Computed values

La13Zn2 in No. 2, cadmium substituting for zinc (Cd_{Zn}), 1 of 4 replaced; HSE06; density of states within about 0.4 eV of the Fermi energy: 1.067 states/eV per atom